Simulation summary

SevenNet-l3i5 (machine-learned potential) predicts that Ca2In3As3 in No. 99 has a Hill-averaged shear modulus G_H of 4.96 GPa, an isotropic Young's modulus in the Voigt–Reuss–Hill (VRH) scheme of 13.82 GPa, an elastic stiffness constant C11 of 37.96 GPa, an elastic stiffness constant C12 of 15.86 GPa, an elastic stiffness constant C13 of 16.28 GPa and an elastic stiffness constant C33 of 26.26 GPa.